Calculated properties

Calculations on monoclinic ordered Sn<sub>0.5</sub>Si<sub>1.5</sub>GeC (No. 5) with HSE06 yield a calculated largest E<sub>g</sub> near the Fermi energy of 0.849 eV and a calculated occupied-unoccupied gap of 0.849 eV.

Calculations on cobalt replacing ruthenium in trigonal Ba<sub>3</sub>Ru<sub>2</sub>NiO<sub>9</sub> (No. 164) (on 1 of 4 sublattice sites) with LDA+U (remark: not the ground state; doubtful: the moment doesn't fit the electron count, so bands are partly filled on this k-mesh) yield a M<sub>tot</sub> per cell of 11.99 μB and a maximum atom-resolved spin moment of 2.709 μB.